DFT results

DFT-r2SCAN predicts that Hf3CoAl3Si2 in #189 has an absorption cross section per particle volume (C_abs/V) for a small sphere immersed in water, 400 to 700 nm of 11 μm²/μm³ and an absorption cross section per particle volume (C_abs/V) for a small sphere immersed in water, 700 to 1350 nm of 4.2 μm²/μm³.
r²SCAN+rVV10 predicts that C16H20Br6N6O2Re in #2 has a magnetic moment of 0.06 μ_B/atom.
DFT-r2SCAN gives Mg3Au2Zn in #123 a D(EF) with spin-orbit interaction of 0.28 per eV per atom.
DFT-r2SCAN predicts that ZrIr6Zn5 in Cmmm has a formation energy per atom of -0.38 eV/atom.
r²SCAN+rVV10 gives Sr2CePaAs4 in #10 a formation energy per atom of -1.49 eV/atom.
r²SCAN+rVV10 gives In(NH3)2F3 in #12 an abs(CQ) for N of 2.11 MHz and a frequency of the uppermost N NQR line of 1.78 MHz.
r²SCAN+rVV10 gives Ca5Te4S in #71 an average Bader volume per Ca atom of 14.5 Å^3, an average Bader volume per Te atom of 47.7 Å^3 and an average Bader volume per S atom of 37.7 Å^3.
DFT-r2SCAN gives La2CuZn in #123 an average Bader charge of La of 1.17 e, an average Bader charge of Cu of -1.23 e and an average Bader charge of Zn of -1.11 e.